First-principles data

Compound & Symmetry & System & Functional & Calculated band gap [eV] & measured \\
\hline
Hf3S4Se2 & - & sheet & r2SCAN & 1.3 & - \\
hexagonal ordered AlSe$_{0.5}$S$_{0.5}$ & P$\bar{6}$m2 & - & PBE0@PBE & 2.6 & - \\
WTiSe$_3$Te & - & 2D form, biaxial in-plane strain ε = -1.5% & revPBE & 0.0 & - \\
hexagonal ordered In$_{0.5}$Al$_{0.5}$N & P$\bar{6}$m2 & - & PBE & 0.7 & In0.5Al0.5N (alloy, wurtzite, P63mc): optical gap 2.56 eV (film, sputtered on sapphire, degenerate n-type 10^20-10^21 cm-3, Burstein-Moss shifted) \\
AlIn$_4$GaTe$_3$Se$_3$ & - & 2D form, biaxial in-plane strain ε = -0.75% & HSE06@PBE & 2.3 & - \\
SnPtTe4 & C2/m & - & PBE & 0.0 & - \\
monoclinic TaMoAs$_2$Cl$_2$ & Cm & ε_[001] = +2.4%, uniaxial & PBE+D3(BJ) & 0.0 & - \\
tetragonal ZrO$_2$ & - & - & GW (G0W0@PBE) & 5.5 & band gap 5.8 eV (tetragonal) \\